compound & functional & remark & result \\
\hline
O vacancy with two H inside, in non-crystalline Ga$_{2}$O$_{3}$ & HISS & a learned potential made the glass; not checked against measurements & standard deviation over sites of the lowest single-hop barrier (charge 0, from two H on metals to one H on metal and a hydroxyl) 0.33 eV \\
H interstitial in amorphous In-Mg-Zn-O (In:Mg:Zn = 3:1:2) & HSE06 (relaxed in HSE06) & a learned potential made the glass; not checked against measurements; in r2SCAN it would probably ionise first at some sites & standard deviation over sites of the lowest single-hop barrier (charge -1, H moves among the metals) 0.35 eV \\